* atomic P adsorbed on Mo/N-terminated β-Mo2N(001): rev-vdW-DF2 shortest bond from adsorbate P to surface Mo 2.50 Å
* PH3 on Mo(110) precovered with 0.5 ML O in threefold hollow sites, (2×1) cell, molecular adsorbate, areal density 0.89 nm⁻²: rev-vdW-DF2 shortest bond from adsorbate P to surface Mo 2.51 Å